DFT results

## ZrCdAl2 in P4/mmm, no. 123
DFT-PBEsol results
bulk modulus: 105 GPa